First-principles data

Compound	Symmetry	System	Functional	Result
C16H17IN2O3	P-1, no. 2	-	r2SCAN+rVV10	electric field gradient Vzz at I 112 ×10²¹ V/m²; (Vxx − Vyy)/Vzz at the I site 0.04; abs(CQ) for I 1868 MHz; highest ν_NQR(I) 560 MHz
Ba10(PO4)6S	P-3	-	r2SCAN shifted to the HSE06 gap	static index of refraction (electronic only) 1.73; electronic dielectric constant 2.99; index of refraction at 589 nm 1.75; optical anisotropy Δn in the long-wavelength limit 0.008; birefringence at 589 nm 0.011; Abbe number (νd) 49
Sc3Mg3PdAu2	P-62m	-	DFT (r2SCAN)	N(EF) with SOC 0.91 per eV per atom
HgBeTe2	P-4m2	-	r2SCAN+rVV10	pressure coefficient of the band gap dE_g/dP -51.9 meV/GPa; computed change in band gap per unit volumetric strain 2.67 eV; computed change in the smallest direct energy gap per unit volumetric strain -3.20 eV; bulk modulus B 51.4 GPa
Au4Cu	C2/m, no. 12	-	DFT (r2SCAN)	electronic DOS at the Fermi energy 0.26 per eV per atom
WSe4At	P-1	-	r2SCAN+rVV10	atomic volume 28.3 Å³ per atom
TiNaKO3	C2/c, no. 15	-	DFT (r2SCAN)	elastic constant C46 -8.7 GPa
Zr5Ti4Ir4	I4/m	193Ir Mössbauer spectrum	DFT (r2SCAN)	isomer shift at Ir nuclei with respect to a metallic Ir absorber 2.57 mm/s
FeMn7Ca5Sr3O24	Cm, no. 8	-	r2SCAN+U	E_form -2.48 eV per atom
TcFe2Br8	C2/m, no. 12	-	r2SCAN+U+rVV10 shifted to the HSE06 gap	RI at 589 nm (45° from the c axis) 2.11; index of refraction for b-polarized light (589 nm) 2.44; refractive index for 589 nm light polarised at an angle of 44° to the a-axis 3.02
CrPb2F6	P-1, no. 2	-	r2SCAN+U shifted to the HSE06 gap	static index of refraction (electronic only) 1.79; electronic dielectric constant 3.19; index of refraction at 589 nm 1.82; optical anisotropy Δn in the long-wavelength limit 0.014; birefringence at 589 nm 0.016; Abbe number (νd) 38
Ba6RhAu2Zn	R3	-	DFT (r2SCAN)	atomic volume 41.3 Å³ per atom
ZrCaRbF7	Cmcm, no. 63	-	DFT (r2SCAN)	mean Rb Bader volume 27.0 Å3; mean Ca Bader volume 11.3 Å3; mean Zr Bader volume 9.5 Å3; mean F Bader volume 16.0 Å3
ScTl3F6	Fm-3m, no. 225	-	hybrid DFT (HSE06)	computed E_gap 4.00 eV
C12H9Cl2CuN3S	Cc	-	r2SCAN+rVV10 shifted to the HSE06 gap	static index of refraction (electronic only) 1.97; electronic dielectric constant 3.88; index of refraction at 589 nm 2.18; optical anisotropy Δn in the long-wavelength limit 0.442; birefringence at 589 nm 0.296; lowest photon energy with direct absorption coefficient α_dir ≥ 1 μm⁻¹ 1.95 eV
cubic perovskite MnKF3	Pm-3m, no. 221	-	r2SCAN+U shifted to the HSE06 gap	lowest photon energy with direct absorption coefficient α_dir ≥ 10 μm⁻¹ 7.75 eV; α_direct at λ = 589 nm 0.00 per μm; ideal solar cell efficiency η (thickness L = 0.5 μm, direct absorption) 0.0 %